Simulation summary

When AlSc$_{2}$N$_{3}$ (001) in I4/mmm, No. 139 (film 19.6 angstroms in thickness) is calculated with r2SCAN+rVV10 (remark: doubtful: it includes the strain energy of another functional's geometry), the surface energy per unit area is 1.32 J m-2.

We ran PBEsol on CoNiGe$_{2}$Si$_{2}$ (11$\bar{2}$0) in R$\bar{3}$m, No. 166 (film 3.9 angstroms in thickness) and found that its DOS near E$_{F}$ (about ±0.2 eV) is 0.457 states/eV per atom.